First-principles data

CrV$_{2}$(PO$_{4}$)$_{3}$ [C2/c, No. 15] by r2SCAN+U => modulus of rigidity (G) 58.0 GPa, tensile modulus 155 GPa, ν 0.34, ρ 3.44 g/cm^3, K 159 GPa, universal anisotropy 0.28